Calculated properties

| formula | space group | case | functional | remark | result |
|---|---|---|---|---|---|
| O vacancy near the interface of SiO₂ on polar GaN surfaces | - | 6.1 Å into the amorphous SiO2 from interface 1, the Ga face, (0001), of GaN against SiO2, total charge 0, reaction: Si-Si + HF → Si-F + H-Si | r²SCAN+rVV10 | one path at one site in one model; may include a change elsewhere in the stack; not checked against measurements | initial-state energy relative to the isolated neutral site and gas-phase HF -0.39 eV; ETS relative to neutral site + HF(g) 0.71 eV; final-state energy relative to the isolated neutral site and gas-phase HF -3.25 eV |
| amorphous In-Zn-O with In:Zn = 1:5 | - | Zn atom (neighbours O at 1.96, 2.00, 2.02 and 2.02 Å; nearest metal Zn at 3.07 Å), defect-free quenched configuration #6 | r²SCAN ΔSCF | not checked against measurements; a learned potential made the glass | Zn 2p binding energy relative to the average for zinc in the defect-free film -0.08 eV |
| gaseous BF2(NH2) | - | name: aminodifluoroborane | binary-encounter-Bethe (BEB) theory on G0W0 levels//ωB97X-D3(BJ) | not checked against measurements | electron-impact total ionization cross section (TICS) at 100 eV 6.28 Å²; electron-impact total ionization cross section (TICS) at 200 eV 5.56 Å²; electron-impact total ionization cross section (TICS) at 500 eV 3.58 Å²; electron-impact total ionization cross section (TICS) at 1000 eV 2.25 Å² |
| F-modified Mo(110) (3.6 F nm⁻² added to the bare surface) | - | recoil ejection of F from the surface, F recoil perpendicular to and away from the surface, outermost site, 3 F–Mo surface bonds, cell area 0.84 nm², 0 K | RPBE on r²SCAN geometries | the same calculation in r2SCAN missed its lab check on differences between elements' cohesive energies | frozen-geometry removal energy E_rem of neutral F 4.94 eV |
| 4H-silicon carbide | - | As–B defect pair (As_Si–B_Si), 4H polytype, charge state 0, first Si site: 4 C neighbours at 1.88–1.89 Å, second Si site: 4 C neighbours at 1.89–1.90 Å | r²SCAN | such values missed their lab check | initial-state C 1s BE shift vs. pristine bulk (one atom, 1.1 Å from defect center) 0.73 eV; mean initial-state C 1s binding energy shift of 2 atoms at 2.3 Å from the defect centre, relative to the pristine crystal -0.17 eV; mean initial-state C 1s binding energy shift of 2 atoms at 2.5 Å from the defect centre, relative to the pristine crystal 0.81 eV; initial-state Si 2p BE shift vs. pristine bulk (one atom, 2.6 Å from defect center) -0.04 eV; initial-state C 1s BE shift vs. pristine bulk (one atom, 3.1 Å from defect center) -0.23 eV; initial-state C 1s BE shift vs. pristine bulk (one atom, 3.3 Å from defect center) 0.89 eV |
| GaAs | F-43m | C on Ga's site at the As core of the Frank partial of vacancy type, Burgers vector 1/3⟨111⟩, line along ⟨110⟩, fault plane (111), lowest core structure found, one defect per 16.0 Å of line | r²SCAN | - | shortest interatomic distance from C in the bulk crystal (charge state +1) 2.11 Å; Löwdin partial charge of C in the bulk for the +1 charge state -0.46 e |
| ordered ZnSe₀.₂₅S₀.₇₅ | P-43m | Au atom occupying a Zn lattice site (Au_Zn), alloy with ordered site occupancies | r²SCAN | the spin is unsure | number of unpaired electrons (q = 0) 1; number of unpaired electrons (q = -1) 0.0 |
| TiSi₂O₆ in the amorphous state | - | one triplet O2 molecule | PBE0-D3(BJ) on r²SCAN+rVV10 geometries | not checked against measurements; a learned potential made the glass; the search can miss sites where the gas takes an electron or reacts | median permeation activation energy EP (5 cells, maximum along the most favorable pathway through the glass, measured from the free gas) 0.91 eV; median diffusion barrier over 5 cells (highest point on the lowest-barrier path through the glass, relative to the lowest-energy site) 0.98 eV |
| dimerized Si(100) (2×1) with a monolayer of F, one on each dimer atom | - | Al atom (bonded to O and 2 C, and to F of the surface) of intact adsorbed AlMe2(OiPr), surface coverage 0.85 nm⁻² | r²SCAN ΔSCF on r²SCAN+rVV10 geometries | not checked against measurements; at best metastable, as a reacted form is lower | ΔBE(Al 2p3/2) vs. Al bonded to O and 2 C in AlMe2(OiPr) gas 0.89 eV; initial-state part of the Al 2p3/2 shift (relative to Al bonded to O and 2 C in gaseous AlMe2(OiPr)) 2.15 eV; final-state effect on the Al 2p3/2 binding-energy shift with respect to Al bonded to O and 2 C in gaseous dimethylaluminum isopropoxide -1.26 eV |
| diamond-cubic germanium | Fd-3m | N–Si defect pair (N_Ge–Si_Ge), at the measured lattice, charge 0, spin 1/2, about Cs symmetry, nucleus: Ge with 4 Ge at 2.45 Å, 6.16 Å from the atom with the most spin | PBEsol on HSE06 geometries | - | net spin within the atom's Voronoi cell 0.019 electrons |
| bare gold (111) substrate | - | band of the symmetric Si-C stretch of CH3 bonded to Si (one mode per cell) at the reacting site after the step SiMe3(NMe2) → SiMe3* + NMe2*, cell area 1.2 nm² | PBEsol | such values missed their lab check in r2SCAN+rVV10; the real surface's full reconstruction is left out; the product may have lower forms | harm. freq. 608 cm-1 |
| CpNi(allyl)/O₂ thermal ALD process for Ni on a Ni(111) surface | - | doses: 10 Pa for 2 s then 100 Pa for 10 s, with 5 s purges | a mean-field microkinetic model on optB88-vdW//rev-vdW-DF2 (worse than guessing on published processes) | this model missed its lab check; the growth of metal is probably false, as such processes give oxides; the model has no sink for the precursor's carbon, so any that stays limits growth; saturation is unsure, as dense layers rebuild the surface; self-limited growth | net growth per cycle (GPC) of Ni at 300 °C 2.5 atoms/nm²; net growth per cycle (GPC) of Ni at 400 °C 3.1 atoms/nm² |
| perovskite BaTiO3 with 1 In for Ti and 1 interstitial H in 8 formula units | - | lowest arrangement found, stress-free, space group P1, pseudocubic axes a ≤ b ≤ c | LDA | the same calculation in PBEsol on the r2SCAN+rVV10 structure missed its lab check | electronic dielectric constant along a 5.83; electronic dielectric constant ε∞ along b 5.61; ε∞ (E ∥ c) 5.53 |
| V_O–H complex near the a-HfO₂/a-InGaZnO₄ interface | - | depth in a-InGaZnO₄ = 2.0 Å, relative to interface 2 | r²SCAN | one site in one model; a nearby site is lower; a lower state of another sort isn't counted; a lower structure may be missing; the passivant doesn't stay bonded at the defect; includes a wider rearrangement of the stack; its depth differs with its charge; not checked against measurements | Eb (positive if bound) vs. interstitial H 5.8 Å into amorphous InGaZnO₄, EF at the valence band maximum of amorphous InGaZnO₄ -0.41 eV; binding energy of H relative to interstitial H at 5.8 Å into the amorphous InGaZnO₄, positive for bound, EF at the a-InGaZnO₄ midgap -0.41 eV; H binding energy relative to interstitial H 5.8 Å into a-InGaZnO₄, positive if bound, EF at the CBM of a-InGaZnO₄ -0.41 eV |
| amorphous In-Zn oxide (In:Zn = 1:3) | - | O atom (neighbours Zn at 1.91 Å (which has 4 O), Zn at 1.92 Å (4 O), In at 2.09 Å (6 O)), defect-free, quenched sample 6, 1 eV broadening, energy scale calibrated to ZnO's measured peak | LAK with a full core hole on r²SCAN geometries | not checked against measurements; a learned potential made the glass | O K-edge XAS peak cross-section (1st of 2 peaks) 1.05 Mb; O K-edge XANES peak height (absolute cross section, 2nd of 2 peaks) 0.84 Mb |
| the aqueous cleavage of the Si-N bond of Si(NH2)F2-NHSiH3 (a cluster model of silicon nitride) by HF with HCl | - | 3 further explicit waters, etchant at 1 mol/L, its parts already together, associative path | ωB97M-V/C-PCM//B3LYP-D4 | this method missed its lab check; probably overstates the barrier, as another protonated group would leave first; ωB97M-V's Si-N barriers are far below those from measured etch rates | ΔG‡ at 25 °C (maximum rise in G from the reactants or any prior minimum) 65.4 kJ/mol; log10 of the pseudo-first-order Eyring rate constant per bond in s⁻¹ at 25 °C and 1 mol/L preassociated etchant 1.3 |
| Al₀.₂₅Ga₀.₇₅N(0001)–Al₂O₃ interface structure | - | Al atom (bonded to 1 H at 1.78 Å, 3 O at 1.83 to 2.17 Å and 1 N at 1.91 Å; 1.9 Å from the defect's centre; 1.1 Å into the amorphous Al2O3 from the interface at the N face (000-1) of Al0.25Ga0.75N) at an O vacancy (charge 0; 1.7 Å into the amorphous Al2O3 from the interface at the N face (000-1) of Al0.25Ga0.75N) in a stack | PBEsol ΔSCF on HSE06 geometries | atoms' shifts narrowly missed their lab check; one small model of the interface; the glass has partly ordered; atoms move off their sites; a bond of the stack has broken; the frozen core made Al's shifts 12% off in test molecules; includes this model's interface dipole | Al 2p core-level shift relative to the mean binding energy inside defect-free Al₀.₂₅Ga₀.₇₅N 1.53 eV; initial-state component of the Al 2p binding-energy shift, referenced to the average peak position inside the pristine Al₀.₂₅Ga₀.₇₅N 1.31 eV; screening contribution to the Al 2p core-level shift, referenced to the average inside the Al₀.₂₅Ga₀.₇₅N without the defect 0.22 eV |
| ditungsten carbide (W₂C) | P-31m | Cl interstitial migration, along the fastest diffusion direction, in the (001) plane | PBEsol + harmonic transition-state theory on rescaled r²SCAN geometries and vibrations | not checked against measurements; the barrier for three-dimensional diffusion is at rougher settings; most of the impurity would be trapped at vacancies, so a measured diffusivity would be lower; reaching this path from the most stable site may cost more | log₁₀[D(100 °C)/(m² s⁻¹)] -18.4; log₁₀[D(400 °C)/(m² s⁻¹)] -13.1; log₁₀[D(800 °C)/(m² s⁻¹)] -10.6; apparent activation energy of the diffusion coefficient at 400 °C 0.89 eV; common logarithm of the diffusion frequency factor D₀ in m²/s at 400 °C -6.4 |
| t-tellurium | - | interstitial Cr (Crᵢ) | HSE06 | an unsure finite-size correction; a lower state may be missing; spin-orbit coupling matters here, and is left out; less sure for a partly filled d or f shell; this method missed its lab check | (+1/0) charge transition level below the CBM 0.01 eV |
| ordered Ga₀.₂₅Al₀.₇₅P | P-43m | interstitial Co (Coᵢ), alloy with ordered site occupancies | HSE06 | a lower state may be missing; this method missed its lab check on levels | zero-phonon transition energy for hole capture by the q = 0 defect 2.08 eV; structural relaxation energy after a defect of charge 0 captures a hole 0.41 eV; Eem (radiative h⁺ capture, initial charge 0) 1.67 eV; luminescence band width at room temperature for capture of a hole by the defect with charge 0 0.35 eV |
| bare wurtzite ZnO(10-10) | - | ordered monolayer of the amine C6H7N (R-NH2 → RNH2*, R = phenyl) | rev-vdW-DF2 | this kind of calculation missed its lab check | coverage Γ of lowest E per molecule (tested at 2.39, 2.98 and 3.98) 2.39 molecules/nm² |
| (100)-oriented LiF surface | - | ligand transfer F* + CH3COCl → Cl* + CH3COF, which hands Cl to a top Li atom (originally bonded to 5 F), 1.18 nm² surface cell | r²SCAN+rVV10 | the saddle may be that of another motion | ZPE correction to Ea (from the adsorbed state) 0.03 eV; ZPVE correction to the saddle-point energy relative to isolated reactants 0.05 eV |
| 2H-MoS₂ (P63/mmc) containing 2.3×10²¹ cm⁻³ substitutional Cl_S defects (6.25% of S sites) | - | bulk vdW solid, neutral dopant array, undoped-host lattice parameters from r2SCAN+rVV10, site point group 3m, SOC off | r²SCAN on r²SCAN+rVV10 geometries | the same calculation in HSE06 missed its lab check; another form is close in energy, and other methods may prefer it; its carriers are neither clearly free nor bound | calculated doping-induced band gap change between the host-like band edges -0.087 eV |
| amorphous SiO2 with 4.1 Si-CH3 per nm² | - | one impact of a neutral 25 eV Xe atom, incident along the normal, aimed at a point 0.1 Å from the highest Si atom, on a line that passes 1.28 Å from H 1.7 Å above the top and 1.40 Å from C 0.8 Å above the top, slab at 0 K, depths below the host's highest atom, negative above it | r²SCAN molecular dynamics | the total energy wasn't well conserved; one trajectory, not a mean; a learned potential made the glass | kinetic energy of the projectile at t = 1.3 fs 25.01 eV; kinetic energy of the projectile at t = 11.8 fs 24.94 eV; kinetic energy of the projectile at t = 22.3 fs 24.49 eV; kinetic energy of the projectile at t = 32.8 fs 23.11 eV; kinetic energy of the projectile at t = 44.8 fs 20.29 eV; kinetic energy of the projectile at t = 56.8 fs 15.02 eV |
| Si(OH)₃-NH₂ + HF reaction in water (Si–N bond breaking, silicon nitride cluster model) | - | 6 additional explicit H₂O, etchant at 1 mol L⁻¹, associative reaction path | LC-ωPBE-D3(BJ)/SMD//B3LYP-D4 | this method missed its lab check | Gibbs energy change ΔG for forming the prereaction complex from the separated reactants at 25 °C -9.5 kJ/mol; free energy of the Si–F bond-forming transition state TS1 relative to the isolated reactants at 25 °C 24.0 kJ/mol; Gibbs energy of the addition intermediate at 25 °C measured from the isolated reactants -39.7 kJ/mol; ΔG(TS2, Si–N cleavage + H transfer) vs. separated reactants at 25 °C -15.1 kJ/mol; free energy of the product complex with respect to the isolated reactants at 25 °C -40.2 kJ/mol |
| α-hydrogen elimination Ru(C2H5)Cp(CO)2* → Ru(CH3CH)Cp(CO)2* + H* over Ru(0001) precovered with 5.0 C₂H₅ per nm² | - | surface cell area 1.59 nm² | optB88-vdW//rev-vdW-DF2 | the same calculation in rev-vdW-DF2 missed its lab check on clean surfaces' barriers; the layer rearranges into a higher form than its reference, and a lower one may exist; the search may have missed a lower arrangement of the layer; it binds differently on the clean surface | difference in gas-referenced transition-state energy between the covered and clean surfaces (covered − clean) 1.63 eV |
| rock salt GaN with Sr on 4.17% of the cation sites and Hf on 4.17% of the cation sites | - | stress-free, one quasi-random Ga44Sr2Hf2N48 cell | r²SCAN | the same calculation in r2SCAN+rVV10 missed its lab check | relative energy with respect to the wurtzite phase 817.0 meV per formula unit |
| N at a Σ = 5 (001) twist boundary in fcc Ir | - | one segregated atom for every 0.74 nm² of boundary | RPBE | the same calculation in r2SCAN missed its lab check | minimum segregation energy over all sites, relative to an interstitial site in bulk Ir (negative if bound) -1.48 eV |
| gaseous W(CO)5(NMe3) | - | name: pentacarbonyl(trimethylamine)tungsten | ωB97X-D3(BJ) | - | Hirshfeld charge on W 0.03 e; least positive net Hirshfeld charge on one coordinated CO -0.12 e; highest Hirshfeld charge on any carbonyl ligand -0.04 e; Hirshfeld charge on the trimethylamine ligand 0.25 e |
| gaseous Ni(acac)2 | - | name: bis(acetylacetonato)nickel | binary-encounter-Bethe (BEB) theory on G0W0 levels//ωB97X-D3(BJ) | not checked against measurements; a ground state's spin is unsure; spin-contaminated | electron-impact total ionization cross section (TICS) at 10 eV 0.539 Å²; electron-impact total ionization cross section (TICS) at 12 eV 1.77 Å²; electron-impact total ionization cross section (TICS) at 15 eV 4.59 Å²; electron-impact total ionization cross section (TICS) at 20 eV 11.7 Å²; electron-impact total ionization cross section (TICS) at 30 eV 22.5 Å²; electron-impact total ionization cross section (TICS) at 50 eV 32.3 Å² |
| HfSiO4 | I41/amd | F on O's site next to a vacancy of O, charge -1 | r²SCAN | - | 2-atom average of the O net atomic charge (Bader) at 3.8 Å from the defect center -1.48 e; 2-atom average of the O net atomic charge (Bader) at 3.9 Å from the defect center -1.48 e; Bader charge on a single O atom at 4.0 Å from the defect centre -1.49 e; Bader charge on a single Si atom at 4.0 Å from the defect centre 2.92 e; 2-atom average of the O net atomic charge (Bader) at 4.2 Å from the defect center -1.47 e; Bader charge on a single O atom at 4.4 Å from the defect centre -1.45 e |
| diamond (carbon) | - | Be–O defect pair (Be_C–O_C), spin state with total moment 1 μB for defect charge +1 and 0 μB for defect charge 0 | DD-r²SCAN + one-dimensional multiphonon theory with HSE06 coupling | from an extrapolated curve; such values missed their lab check badly, and real capture can be far faster | hole trapping cross-section at room temperature, direct multiphonon mechanism, trap charge 0 before capture 2e-14 cm² |